{"formula": "dehydrated a-SiO2 (1.4 free OH nm⁻², strained and exposed Si)", "case": "SiCl4 adsorbed, 1.45 nm² supercell", "xc": "transition-state theory on rev-vdW-DF2//r2SCAN+rVV10", "remark": "not checked against measurements; one patch of a glass that a learned potential made; the slab has a lower form", "activation energy for molecular desorption from the Arrhenius equation at 250 °C [eV]": 0.37, "lg(k_des/s⁻¹), molecular desorption, T = 150 °C": 11.4, "lg(k_des/s⁻¹), molecular desorption, T = 250 °C": 12.3, "lg(k_des/s⁻¹), molecular desorption, T = 350 °C": 12.9}